Simulation summary

Q: What does r2SCAN meta-GGA give for a (11-20)-oriented surface of YCuSe₂ (yttrium copper selenide) in P3m1 (4.0 Å film)?
A: The computed Eg is 2.14 eV.

Q: What does r²SCAN+rVV10 give for Tl at the Pb position (TlPb) (site 2 of 2) in intermetallic Cs₃RbCd₂Pb₂ in Pm (1 in 8)?
A: The substitution energy E_sub is 0.79 eV.

Task: estimate the r2SCAN meta-GGA result for Pt substituting for Ir in MgYIr4 in F-43m (6.25% Pt) (remark: doubtful: the k-mesh, or the interpolation on it, may be too coarse).
Answer: density of states within about 0.4 eV of the Fermi energy 0.726 states/eV per atom

Task: estimate the DFT (PBEsol) result for intermetallic La₂ScPt₄Ga₃ in P-4m2.
Answer: density of states within about 0.4 eV of the Fermi energy 0.665 states/eV per atom

Q: What does DFT (PBEsol) give for TbCo2B2 in I4/mmm (remark: not the ground state)?
A: The density of states within about 0.2 eV of the Fermi energy is 1.179 states/eV per atom, the spin polarization around the Fermi energy is -72.54 % and the highest spin moment of any atom is 5.964 μ_B.

Task: estimate the DFT (PBEsol) result for Ga₅Al₂Sb₇ (gallium aluminum antimonide) in I-4m2.
Answer: E_form -0.11 eV/atom

Q: What does HSE06 hybrid DFT give for the (11-20) BeSrSbH surface in P3m1 (4.2 Å film)?
A: The computed Eg is 2.01 eV.

Q: What does r2SCAN meta-GGA give for the (11-20) intermetallic RhCo₃Pt surface in R3m (7.8 Å film)?
A: The surface energy is 2.15 J/m².

Task: estimate the HISS+SOC result for the (11-20) AlIn₃As₂Sb₂ surface in P3m1 (10.9 Å film).
Answer: CBM depth below vacuum 3.72 eV

Task: estimate the r2SCAN meta-GGA result for the (110) intermetallic VIrCuGa surface in F-43m (10.5 Å film) (remark: doubtful: the cells may be in different spin or electronic states, so their differences needn't come from the stated change).
Answer: surface energy 1.74 J/m²

Q: What does r2SCAN meta-GGA give for Cd at the Ta position (CdTa) (4-fold site) in Ta₅Si₃ (tantalum silicide) in Fmmm (1 in 20)?
A: The density of states within about 0.4 eV of the Fermi energy is 0.355 states/eV per atom.

Q: What does r2SCAN meta-GGA give for a neutral C-site vacancy (VC) (site 4 of 6) in GeSi₆C₆Sn in Cm (28-atom cell)?
A: The density of states within about 0.4 eV of the Fermi energy is 0.104 states/eV per atom.

Task: estimate the HSE06 hybrid DFT result for intermetallic PdRh₂PtAg₂ in C2/m.
Answer: E_form 0.11 eV/atom

Q: What does DFT (PBEsol) give for the (11-20) surface of NiF3 in R-3 (9.6 Å film)?
A: The work function Φ is 8.30 eV.

Q: What does PET-OMat-S (machine-learned potential) give for trirutile NiSb₂O₆ (remark: without LO-TO splitting)?
A: The top zone-centre optical mode is 745 1/cm.

Task: estimate the DFT (PBEsol) result for VMoGe₄ (vanadium molybdenum germanide) in Cmme.
Answer: B0 164 GPa

Task: estimate the SCAN+rVV10 result for a neutral Ta vacancy in PdTa2Te6 in C2/m (27-atom cell).
Answer: density of states within about 0.4 eV of the Fermi energy 0.402 states/eV per atom

Task: estimate the r2SCAN meta-GGA result for a (10-11)-oriented surface of TaCo₆Si₆ (tantalum cobalt silicide) in P6/mmm (10.9 Å film).
Answer: surface energy 2.30 J/m²

Q: What does HSE06 hybrid DFT give for Si₈C₇Ge in Amm2?
A: The computed largest eigenvalue gap in the neighborhood of the Fermi level is 0.626 eV and the computed energy separation between the highest filled and lowest empty states is 0.626 eV.

Q: What does r²SCAN+D3(BJ) give for ZrTi₂SnSe₈ (zirconium titanium tin selenide) in P2?
A: The computed Eg is 0.00 eV.

Q: What does BLYP give for intermetallic MgAu₂AgAl₂ in P-3m1 (remark: doubtful: it includes the strain energy of another functional's geometry)?
A: The E_form is -0.39 eV/atom.

Q: What does r2SCAN meta-GGA give for Hg2SnSiP4 in Ama2?
A: The E_form is -0.01 eV/atom.

Q: What does r²SCAN+SOC give for the (001) intermetallic CrRu₂ surface in C2/m (6.0 Å film) (remark: doubtful)?
A: The work function Φ is 4.77 eV.

As measured, Ti2Ni (Fd-3m) has a formation enthalpy of -20 kcal/mol, or -0.289 eV/atom (298 K).
Q: What does MS1 give for Ti2Ni in Fd-3m (remark: doubtful: it includes the strain energy of another functional's geometry)?
A: The E_form is -0.31 eV/atom.